{"compound": "Y3PdAl3Si2", "space_group": "P-62m", "system": "(10-10) surface, 5.9 Å film", "method": "mBEEF", "remark": "doubtful: it includes the strain energy of another functional's geometry", "γ_surf [J/m2]": 1.22}
{"compound": "Rb2PdSSe", "space_group": "Cmc21", "system": "(100) surface, 7.4 Å film", "method": "HISS", "remark": "doubtful: it includes the strain energy of another functional's geometry", "γ_surf [J/m2]": 0.60}
{"compound": "(100)-oriented Rh₃Ir surface", "space_group": "I4/mmm", "system": "9.5 Å thick", "method": "PBEsol", "γ_surf [J/m2]": 2.98}
{"compound": "CdBiSb", "space_group": "P3m1", "system": "(11-20) surface, 8.5 Å film", "method": "HSE06", "remark": "doubtful: it includes the strain energy of another functional's geometry", "γ_surf [J/m2]": 0.21}
{"compound": "(001)-oriented InPd₄Pt₂ surface", "space_group": "C2/m", "system": "12.5 Å thick", "method": "r²SCAN+SOC", "remark": "doubtful: it includes the strain energy of another functional's geometry", "γ_surf [J/m2]": 2.16}
{"compound": "(110)-oriented ordered YIn₀.₂Al₀.₈ surface", "space_group": "P4/mmm", "system": "5.1 Å thick", "method": "LDA", "remark": "doubtful: it includes the strain energy of another functional's geometry", "γ_surf [J/m2]": 1.29}
{"compound": "TiTaNbRh", "space_group": "P4mm", "system": "(110) surface, 6.7 Å film", "method": "PBEsol", "γ_surf [J/m2]": 2.48}
{"compound": "(101̄0)-oriented Al₃FeZr₃Si₂ surface", "space_group": "P6̄2m", "system": "22.8 Å thick", "method": "PET-OMat-S (machine-learned potential)", "γ_surf [J/m2]": 1.53}